| compound | space group | system | functional | remark | result |
|---|---|---|---|---|---|
| TiZr$_2$Se$_6$ | C2/m | mobile holes (h⁺) | r2SCAN + spin-orbit coupling | The undoped crystal's own electrons and holes change the coefficient by 10 μV/K or more up to 10¹⁹ per cm³ at 300 K, up to 10²⁰ at 600 K and up to 10²⁰ at 900 K, and the second set's often at heavier doping and lower temperature too. Those values hang on the gap, and on giving electrons and holes the same relaxation time. r2SCAN usually makes a gap too narrow. HSE06 gives these bands a gap of 0.47 eV | Seebeck coefficient at 300 K (doping 1e+18 per cm³) 125 μV/K; Seebeck coefficient at 300 K (doping 1e+19 per cm³) 206 μV/K; Seebeck coefficient at 300 K (doping 1e+20 per cm³) 102 μV/K; Seebeck coefficient at 300 K (doping 1e+21 per cm³) 30 μV/K |
| ScAgF$_4$ | P2$_1$/c | mobile holes (h⁺) | r2SCAN + spin-orbit coupling | - | Seebeck coefficient at 300 K (doping 1e+18 per cm³) 663 μV/K; Seebeck coefficient at 300 K (doping 1e+19 per cm³) 465 μV/K; Seebeck coefficient at 300 K (doping 1e+20 per cm³) 272 μV/K; Seebeck coefficient at 300 K (doping 1e+21 per cm³) 112 μV/K |
| AlGa$_2$AsTe$_3$ | Cm | mobile holes (h⁺) | r2SCAN + spin-orbit coupling | The undoped crystal's own electrons and holes change the coefficient by 10 μV/K or more up to 10¹⁹ per cm³ at 600 K and up to 10¹⁹ at 900 K, and the second set's often at heavier doping and lower temperature too. Those values, of which some even have their sign reversed, hang on the gap, and on giving electrons and holes the same relaxation time. r2SCAN usually makes a gap too narrow. HSE06 gives these bands a gap of 0.75 eV | Seebeck coefficient at 300 K (doping 1e+18 per cm³) 476 μV/K; Seebeck coefficient at 300 K (doping 1e+19 per cm³) 286 μV/K; Seebeck coefficient at 300 K (doping 1e+20 per cm³) 131 μV/K; Seebeck coefficient at 300 K (doping 1e+21 per cm³) 26 μV/K |
| Hg$_2$CdO$_6$S | P$\bar{1}$ | mobile holes (h⁺) | r2SCAN + spin-orbit coupling | - | Seebeck coefficient at 300 K (doping 1e+18 per cm³) 595 μV/K; Seebeck coefficient at 300 K (doping 1e+19 per cm³) 398 μV/K; Seebeck coefficient at 300 K (doping 1e+20 per cm³) 207 μV/K; Seebeck coefficient at 300 K (doping 1e+21 per cm³) 59 μV/K |
| zinc hexafluoroantimonate | P$\bar{1}$ | mobile holes (h⁺) | r2SCAN + spin-orbit coupling | The holes are so heavy that they may hop rather than move in bands, which the calculation assumes | Seebeck coefficient at 300 K (doping 1e+18 per cm³) 803 μV/K; Seebeck coefficient at 300 K (doping 1e+19 per cm³) 605 μV/K; Seebeck coefficient at 300 K (doping 1e+20 per cm³) 407 μV/K; Seebeck coefficient at 300 K (doping 1e+21 per cm³) 209 μV/K |
| BaYAgS3 | Cmcm | electrons | HSE06 + spin-orbit coupling | - | Seebeck coefficient at 300 K (doping 1e+18 per cm³) -451 μV/K; Seebeck coefficient at 300 K (doping 1e+19 per cm³) -257 μV/K; Seebeck coefficient at 300 K (doping 1e+20 per cm³) -96 μV/K; Seebeck coefficient at 300 K (doping 1e+21 per cm³) -25 μV/K |
| potassium magnesium chloride | P4/mbm | electrons in the conduction band | r2SCAN + spin-orbit coupling | - | Seebeck coefficient at 300 K (doping 1e+18 per cm³) -381 μV/K; Seebeck coefficient at 300 K (doping 1e+19 per cm³) -193 μV/K; Seebeck coefficient at 300 K (doping 1e+20 per cm³) -59 μV/K |
| Ag$_6$Te$_2$Se | C2/m | electrons in the conduction band | HSE06 + spin-orbit coupling | - | Seebeck coefficient at 300 K (doping 1e+18 per cm³) -177 μV/K; Seebeck coefficient at 300 K (doping 1e+19 per cm³) -82 μV/K; Seebeck coefficient at 300 K (doping 1e+20 per cm³) -24 μV/K |
| LiInSiO4 | Pnma | electrons | HSE06 + spin-orbit coupling | - | Seebeck coefficient at 300 K (doping 1e+18 per cm³) -380 μV/K; Seebeck coefficient at 300 K (doping 1e+19 per cm³) -192 μV/K; Seebeck coefficient at 300 K (doping 1e+20 per cm³) -58 μV/K |
| ordered Ge$_{0.75}$Si$_{0.25}$O$_2$ | P3$_2$21 | electrons in the conduction band | HSE06 + spin-orbit coupling | - | Seebeck coefficient at 300 K (doping 1e+18 per cm³) -393 μV/K; Seebeck coefficient at 300 K (doping 1e+19 per cm³) -204 μV/K; Seebeck coefficient at 300 K (doping 1e+20 per cm³) -63 μV/K |
| PtMgY$_2$O$_6$ | P2$_1$/c | electrons in the conduction band | r2SCAN + spin-orbit coupling | - | Seebeck coefficient at 300 K (doping 1e+18 per cm³) -687 μV/K; Seebeck coefficient at 300 K (doping 1e+19 per cm³) -489 μV/K; Seebeck coefficient at 300 K (doping 1e+20 per cm³) -295 μV/K; Seebeck coefficient at 300 K (doping 1e+21 per cm³) -123 μV/K |
| Na$_3$NpO$_6$H$_2$ | Fdd2 | electrons in the conduction band | r2SCAN + spin-orbit coupling | The undoped crystal's own electrons and holes change the coefficient by 10 μV/K or more up to 10²⁰ per cm³ at 900 K, and the second set's often at heavier doping and lower temperature too. Those values, of which some even have their sign reversed, hang on the gap, and on giving electrons and holes the same relaxation time. r2SCAN usually makes a gap too narrow. HSE06 gives these bands a gap of 3.14 eV; The electrons are so heavy that they may hop rather than move in bands, which the calculation assumes | Seebeck coefficient at 300 K (doping 1e+18 per cm³) -814 μV/K; Seebeck coefficient at 300 K (doping 1e+19 per cm³) -616 μV/K; Seebeck coefficient at 300 K (doping 1e+20 per cm³) -417 μV/K; Seebeck coefficient at 300 K (doping 1e+21 per cm³) -212 μV/K |